Calculated properties

- orthorhombic AgMg2AlSe4 (Pmn21), (230) facet: r²SCAN specific surface energy 0.42 J/m²